{"compound": "Ba2MnMoO6", "space_group": "Fm-3m", "system": "at 10 GPa", "method": "PBEsol+DMFT", "max. long-lived d moment (PM state) [μB]": 4.717, "maximum instantaneous local moment of a d shell [μB]": 4.746}